First-principles data

| compound | space group | case | functional | remark | result |
|---|---|---|---|---|---|
| ZnGeN2 | R3m | (11-20) surface, 9.7 Å film | GGA-PBE | - | mean NN distance 1.865 Å; distance between the top and bottom atomic planes of the slab 8.676 Å; minimum interatomic distance 1.756 Å |
| Cu2Al3 | - | (010) film, about 9 Å thick ({331} on the underlying cubic axes) | r2SCAN meta-GGA | - | DOS within ~0.2 eV of E<sub>F</sub> 0.328 states/eV per atom |
| wurtzite AlAs (10-10) surface | - | d<sub>slab</sub> = 3.5 Å | DFT-LDA | - | surface energy σ 0.68 J m⁻² |
| Ga<sub>4</sub>As<sub>3</sub>Sb | Pmm2 | - | DFT-LDA | doubtful: it includes the strain energy of another functional's geometry | enthalpy of formation -0.26 eV/atom |
| Sn<sub>2</sub>GePb (11-20) surface | P3m1 | d<sub>slab</sub> = 9.2 Å | GGA-PBEsol | - | work function Φ 3.99 eV |
| Cr<sub>2</sub>BrCl<sub>5</sub> | - | atomically thin sheet | SCAN | - | magnetic moment 0.75 μ_B/atom |
| TiNbCN | R3m | - | r2SCAN meta-GGA | - | enthalpy of formation -1.25 eV/atom |
| MgZnO2 | P3m1 | (11-20) surface, 9.9 Å film | TPSS | - | EA 3.59 eV |